compound; space group; functional; result
FrLaO2; Pna21; HSE06; "theoretical min. direct gap 3.34 eV; theoretical energy gap including spin-orbit interaction 3.17 eV; calculated density 5.83 g/cc; decomposition energy ΔEd (compound minus competing phases) 26 meV atom⁻¹"
CsBiBr4; P4/nbm, tetragonal; HSE06; theoretical min. direct gap 2.28 eV